Calculated properties

Within DFT-r2SCAN, Au1 Cr2 V3 (#123) is found to have an interband ε2 (0.5 eV) of 54, an interband ε2 (0.75 eV) of 38, an interband ε2 (1 eV) of 37, an interband ε2 (1.25 eV) of 32, an interband ε2 (1.5 eV) of 31 and an interband ε2 (2 eV) of 26.